DFT results

Zr3S2Se4, substitutional Sb on the Se site (site 1 of 2) in a sheet, on 1 of 12 sublattice sites
functional: HSE06 hybrid DFT
work function: 5.51 eV